Calculated properties

Within r²SCAN, Ca$_{2}$Pd$_{6}$B (calcium palladium boride) (#225) is found to have a Ca 3d projected DOS at the Fermi level (states/eV per Ca atom) of 0.16, a Pd 4d projected DOS at the Fermi level (states/eV per Pd atom) of 0.076 and a B 2p projected DOS at the Fermi level (states/eV per B atom) of 0.32.
Within r²SCAN, LaRuBN (#129) is found to have a number of electrons in occupied 5d states per La atom of 1.6, an occupied La 5d band center relative to the Fermi level of -3.29 eV, a number of electrons in occupied 4f states per La atom of 0.2, an occupied La 4f band center relative to the Fermi level of -2.46 eV, a number of electrons in occupied 4d states per Ru atom of 7.2 and an occupied Ru 4d band center relative to the Fermi level of -2.52 eV.
Within r²SCAN, Ca$_{2}$CuGe$_{3}$ (calcium copper germanide) (#69) is found to have a density of states at the Fermi level of 0.15 per eV per atom.
C$_{9}$H$_{10}$ClNO$_{3}$ (#9) was studied in r2SCAN+rVV10, where its DOS effective mass m$_{d}$* of the conduction band equals 3.5 m₀, its effective density of states for electrons at T = 300 K equals 1.6e+20 per cm³, its ΔE to next CB equals 0.09 eV, its effective mass of holes equals 5.9 m₀, its hole DOS mass m$_{dh}$ equals 7.1 m₀ and its N$_{V}$ (300 K) equals 4.7e+20 per cm³.
PtV$_{2}$Te$_{6}$ (platinum vanadium telluride) (#12) was studied in r2SCAN+rVV10, where its closest V–Te contact distance equals 2.65 angstrom and its closest Pt–Te contact distance equals 2.68 angstrom.
Within r²SCAN, Sc$_{3}$IrCu$_{2}$ intermetallic (#164) is found to have a density of states at the Fermi level of 0.59 per eV per atom.
Within r2SCAN+rVV10, C$_{18}$H$_{10}$N$_{2}$SSe (#31) is found to have a formation enthalpy of 0.1 eV/atom.
L21 MnCo$_{2}$As was studied in r²SCAN, where its number of electrons in occupied 3d states per Mn atom equals 5.7, its occupied Mn 3d band center relative to the Fermi level equals -2.65 eV, its number of electrons in occupied 3d states per Co atom equals 7.9, its occupied Co 3d band center relative to the Fermi level equals -2.33 eV, its number of electrons in occupied 4s states per As atom equals 1.6 and its occupied As 4s band center relative to the Fermi level equals -13.01 eV.
Ta$_{2}$SiTe$_{4}$ (#14) was studied in r2SCAN+rVV10 shifted to the HSE06 gap, where its principal refractive index at 589 nm (axis nearly normal to the ab plane) equals 3.73, its refractive index for 589 nm light polarised at an angle of 5° to the a-axis equals 4.61 and its n (E ∥ b, λ = 589 nm) equals 4.47.
C$_{16}$H$_{18}$FN (#5) was studied in HSE, where its calculated smallest direct gap equals 3.50 eV and its calculated E$_{g}$ (with SOC) equals 3.47 eV.
Within r2SCAN+rVV10, CrNbS4 (P2/m) is found to have a density of states at the Fermi level of 0.12 per eV per atom.
C$_{14}$H$_{20}$CoCuN$_{4}$O$_{12}$ (#2) was studied in r2SCAN+rVV10, where its N$_{V}$ (300 K) equals 9.6e+20 per cm³, its VB1–VB2 splitting in the spin channel of the VBM equals 0.00 eV and its magnitude of the VBM offset between spin channels equals 0.47 eV.
Rb$_{2}$CoBeH$_{6}$ (rubidium cobalt beryllium hydride) (#164) was studied in r²SCAN, where its magnetization M equals 0.1 μB/atom.
Ba$_{3}$YZn$_{4}$ intermetallic (#123) was studied in r²SCAN, where its nearest-neighbour Zn–Zn distance equals 2.80 angstrom, its closest Y–Zn contact distance equals 3.10 angstrom and its closest Ba–Zn contact distance equals 3.45 angstrom.
Within r²SCAN, NbPd$_{5}$Al$_{4}$ intermetallic (#123) is found to have a formation enthalpy of -0.8 eV/atom.
Within r²SCAN, W$_{2}$B$_{3}$ (tungsten boride) (#44) is found to have an average QTAIM atomic volume of W of 12.4 Å3 and an average QTAIM atomic volume of B of 7.9 Å3.
CaAu$_{2}$Ga$_{2}$ intermetallic (#129) was studied in r²SCAN, where its ε″ (interband, 3 eV) equals 5.1 and its ε″ (interband, 5 eV) equals 5.7.
Ni$_{15}$Zn$_{4}$Ga intermetallic (#123) was studied in r²SCAN, where its formation enthalpy equals -0.1 eV/atom.
Within r2SCAN shifted to the HSE06 gap, TbBe$_{3}$P$_{3}$ (terbium beryllium phosphide) (#148) is found to have an ordinary-ray index of refraction at a wavelength of 589 nm of 4.06 and a refractive index n$_{c}$ at 589 nm of 4.80.
LaRh$_{4}$Ga$_{6}$ intermetallic (#187) was studied in r²SCAN, where its average Bader charge of La equals 1.57 e, its average Bader charge of Rh equals -0.95 e and its average Bader charge of Ga equals 0.37 e.
Ta$_{2}$Cr$_{3}$B$_{4}$ (tantalum chromium boride) (#14) was studied in r²SCAN, where its average Bader charge of Ta equals 1.37 e, its average Bader charge of Cr equals 0.72 e and its average Bader charge of B equals -1.22 e.
Within r²SCAN, Sr$_{4}$Cu$_{3}$Mn$_{2}$O$_{4}$S$_{4}$ (#72) is found to have an average Bader charge of Sr of 1.53 e, an average Bader charge of Cu of 0.41 e, an average Bader charge of Mn of 1.52 e, an average Bader charge of O of -1.39 e and an average Bader charge of S of -1.21 e.
MoIr$_{3}$Al$_{2}$ intermetallic (#123) was studied in r²SCAN (remark: metallic, and in good metals electrons carry most of the heat), where its Pugh ratio (K/G) equals 1.68, its P-wave velocity V$_{P}$ equals 5.87 km s⁻¹, its shear-wave speed c$_{s}$ equals 3.38 km s⁻¹, its mean sound speed equals 3.76 km s⁻¹, its Debye temperature equals 466 K and its glass limit of κ$_{lat}$ equals 1.2 W m-1 K-1.
NiPt$_{6}$Zn$_{5}$ intermetallic (#71) was studied in r²SCAN, where its ρλ along the worst axis equals 31.1 ×10⁻¹⁶ Ω m².
C10H13BiCl2O2 (P-1) was studied in r2SCAN+rVV10, where its closest H–C contact distance equals 1.08 angstrom, its nearest-neighbour C–C distance equals 1.39 angstrom, its closest C–O contact distance equals 1.43 angstrom, its closest C–Bi contact distance equals 2.25 angstrom and its closest H–Cl contact distance equals 2.54 angstrom.
Within r²SCAN, Cs2PdIrO6 (P-3m1) is found to have an abs(C$_{Q}$) for O of 6.09 MHz and a max. NQR freq. (O) of 1.70 MHz.
Within r²SCAN, Y₃AuN (Pm3̄m) is found to have a local magnetic moment on Y of 0.07 μ_B and a local magnetic moment on Au of 0.10 μ_B.
Within r²SCAN, Ti$_{5}$Fe$_{3}$ intermetallic (#123) is found to have a magnetic transition temperature from mean-field theory (MFT) of 54 K and an asymptotic Curie temperature of 54 K.
Within r2SCAN+U+rVV10, Tl$_{2}$AgMnCl$_{6}$ (thallium silver manganese chloride) (#87) is found to have a closest Mn–Cl contact distance of 2.42 angstrom, a closest Ag–Cl contact distance of 2.56 angstrom and a closest Tl–Cl contact distance of 3.30 angstrom.
Y$_{3}$Cu$_{3}$Si (yttrium copper silicide) (#12) was studied in r²SCAN, where its closest Cu–Si contact distance equals 2.39 angstrom, its nearest-neighbour Cu–Cu distance equals 2.52 angstrom and its closest Y–Cu contact distance equals 2.88 angstrom.
Ca$_{2}$Pt$_{2}$Ge (calcium platinum germanide) (#43) was studied in r²SCAN, where its density of states at the Fermi level equals 0.35 per eV per atom.
Within r2SCAN+rVV10, Sn$_{3}$Sb (tin antimonide) (#123) is found to have a bulk modulus K of 58 GPa.